When the aqueous cleavage of the Ga-O bond of Ga(OH)2(H2O)-OZn(OH)(H2O)2 (a cluster model of an oxide of In, Ga, Zn or Sn, such as IGZO or ITO) by oxalic acid (explicit solvation by 3 further H2O, 1 mol dm⁻³ etchant, mechanism in which the metal first coordinates the new ligand) is calculated with ωB97M-V/SMD//B3LYP-D4 (remark: this method missed its lab check; no saddle was found, so a constrained structure stands in for it; includes the metal's uptake of water; the metal may hold too few waters; forms with a further bridge, which can be much lower, were left out), the electronic energy of the second transition state (formation of the Ga–O bond) with respect to the isolated reactants is -135.8 kJ mol⁻¹.

We ran ωB97M-V/SMD//B3LYP-D4 on H3O⁺-assisted cleavage of the In–N bond by HF in water for the In(OH)F(H2O)-NHIn(OH)2(H2O) cluster model of InN (with 3 extra waters treated explicitly, 1 mol L⁻¹ preassembled etchant, metal first coordinates the incoming group) (remark: this method missed its lab check; includes the metal's uptake of water; the metal may hold too few waters; forms with a further bridge, which can be much lower, were left out) and found that its electronic energy of the second transition state relative to the separated reactants (In-O forms, In-N breaks and H transfer) is -133.7 kJ/mol.

When the aqueous oxidation of the Ge-Ge bond of Ge(OH)3-GeH3 (a cluster model of germanium) by H2O2 with NH3 (3 further explicit waters, etchant at 1 mol/L, its parts already together, multistep oxidation) is calculated with ωB97M-V/SMD//B3LYP-D4 (remark: this method missed its lab check; probably too high, as this functional overestimates saddles with a long O-O bond), the electronic energy of the second transition state relative to the separated reactants (Ge-O forms, Ge-Ge breaks, O-O breaks and 2 H transfers) is 33.5 kJ/mol.